We ran DFT-r2SCAN on a (10-14) slab of Li3SrMnN3 (space group R-3) (terminated by Li (out of LiN), with N (out of LiN) and Li beneath, from the bulk band edges) and found that its VBM depth below vacuum is 2.90 eV.